DFT results

formula & symmetry & method & energy of formation [eV/atom] \\
\hline
Np$_{3}$ScLi$_{4}$S$_{8}$ & R$\bar{3}$m, #166 & r2SCAN meta-GGA & -1.91 \\